Calculated properties

With HSE06, we obtain for Se substituting for S in BeZn2STe2 (space group P63mc) (1/8 substitution) a calculated largest energy gap near the Fermi level of 1.544 eV and a calculated energy gap between occupied and unoccupied states of 1.544 eV.
Calculations on the (110) facet of Ti4Ru5Ga (space group P4/mmm) (d_slab = 6.5 Å) with HSE12s yield a WF of 4.5 eV.
With HSE06, we obtain for a neutral C antisite on the Cr site (site 2 of 2) in MoCrC2 (space group P-3m1) (32 atoms per supercell, pure elements as reference) (remark: doubtful: it includes the strain energy of another functional's geometry) a ΔEf of 5.3 eV.
Calculations on Y8GaTe4S3 (space group R-3m) with PBEsol yield a near-Fermi-level density of states (DOS, window half-width ≈ 0.4 eV) of 0.386 states/eV per atom.
With r2SCAN, we obtain for Mo2Mn3Fe (space group R-3m) (remark: doubtful) a spin polarization near EF of -21.71 % and a largest on-site spin moment of 2.555 μB.
Calculations on a neutral Y self-interstitial in Y2PTe (space group R-3m) (calculated in a cell of 28 atoms) with HSE06 yield a near-Fermi-level density of states (DOS, window half-width ≈ 0.4 eV) of 0.324 states/eV per atom.
With r2SCAN+rVV10, we obtain for the (010) facet of Rb2CaZn2Se4 (space group C2/m) (d_slab = 6.2 Å) a specific surface energy of 0.7 J/m^2.
Calculations on the (100) facet of TiPSe (space group Immm) (d_slab = 10.0 Å) with v2-sregTM yield a near-Fermi-level density of states (DOS, window half-width ≈ 0.2 eV) of 0.343 states/eV per atom.
With PBEsol, we obtain for Co substituting for Cu in CuBC4N4 (space group P-43m) (1/4 substitution) a calculated energy gap between occupied and unoccupied states of 0.000 eV.
With PBEsol, we obtain for AgBGeO4 (space group I-4) a calculated largest energy gap near the Fermi level of 1.565 eV and a calculated energy gap between occupied and unoccupied states of 1.565 eV.
Calculations on FeCo3Ni8 (space group P-31m) with HSE06 (remark: doubtful: the cell isn't fully relaxed) yield a near-Fermi-level density of states (DOS, window half-width ≈ 0.4 eV) of 0.345 states/eV per atom, a spin polarization near EF of -37.44 % and a largest on-site spin moment of 3.446 μB.
Calculations on Sr2PbSnO (space group P4/mmm) with LDA yield a cell volume per atom of 25 Å³ per atom.
With PBEsol, we obtain for Pd substituting for Pt in TaPt (space group P4/nmm) (1 in 16) a near-Fermi-level density of states (DOS, window half-width ≈ 0.4 eV) of 0.507 states/eV per atom.
With r2SCAN, we obtain for Ag substituting for Pd in La2Pd2In (space group P4/mbm) (1 in 12) a near-Fermi-level density of states (DOS, window half-width ≈ 0.4 eV) of 0.634 states/eV per atom.
With SevenNet-l3i5 (machine-learned potential), we obtain for Mo substituting for W in WPt3 (space group P63/mmc) (1/6 substitution) an energy of substitution of -0.1 eV.
With LDA, we obtain for the (010) facet of Na2TlAs (space group P21/m) (d_slab = 11.3 Å) a calculated E_gap of 0.5 eV.
With vdW-DF2, we obtain for Ta5W4Ru (space group P4/mmm) a calculated E_gap of 0.0 eV.
Calculations on PtNiZn3 (space group C2/c) with MACE-MPA-0 (machine-learned potential) (remark: without LO-TO splitting) yield a top zone-centre optical mode of 216 cm⁻¹.
Calculations on Pt7Al (space group Fm-3m) with HSE06 yield a near-Fermi-level density of states (DOS, window half-width ≈ 0.4 eV) of 0.762 states/eV per atom.
With SevenNet-l3i5+D3(BJ) (machine-learned potential), we obtain for K substituting for Rb in CsRbAuP (space group P21/m) (1/8 substitution) an energy of substitution of 0.0 eV.
With GW (G₀W₀@r2SCAN), we obtain for Ca2AsI (space group R-3m) a calculated E_gap of 2.8 eV.
With r2SCAN+SOC, we obtain for a neutral Ge vacancy (site 2 of 2) in La8PtGe5 (space group I-4) (28-atom cell, from the pure elements) (remark: doubtful: it includes the strain energy of another functional's geometry) a ΔEf of 2.6 eV.
With PET-OMat-S+D3(BJ) (machine-learned potential), we obtain for Ga substituting for Zn (site 6 of 6) in ZnO (space group P3m1) (1/18 substitution) an energy of substitution of -0.2 eV.
Calculations on Po2S3O (space group Pn-3m) with rSCAN (remark: doubtful: it includes the strain energy of another functional's geometry) yield an excess enthalpy over a mechanical mixture of Fm-3m PoO2 and Fm-3m PoS2 of 258.4 meV atom⁻¹.
With PBEsol, we obtain for Sc5N4 (space group R-3m) a ΔHf of -1.9 eV per atom.
Calculations on the (10-11) surface of Y4Ir2Pd (space group R-3m) (8.2 Å film) with rVV10 yield a WF of 3.1 eV.
With r2SCAN, we obtain for the (100) surface of Cd2HgS2Te (space group I-4m2) (10.8 Å film) a specific surface energy of 0.3 J/m^2.
Calculations on the (110) facet of ZrPtCuAl (space group F-43m) (d_slab = 4.5 Å) with r2SCAN yield a near-Fermi-level density of states (DOS, window half-width ≈ 0.2 eV) of 0.491 states/eV per atom.
Calculations on TiRh3 (space group P63/mmc) with rev-vdW-DF2 (remark: doubtful: it includes the strain energy of another functional's geometry) yield a ΔHf of -0.6 eV per atom.
Calculations on a two-dimensional crystal of W3MoS4Te4 with BEEF-vdW yield an electron affinity of 4.0 eV.
Calculations on Ir substituting for Ni in BaCo3NiO8 (space group R-3m) (1/4 substitution) with HSE06 (remark: doubtful) yield a calculated energy gap between occupied and unoccupied states of 0.814 eV.
With AM05, we obtain for a neutral As self-interstitial in Ga3NPAs (space group P3m1) (36 atoms per supercell, pure elements as reference) (remark: doubtful: it includes the strain energy of another functional's geometry) a ΔEf of -0.3 eV.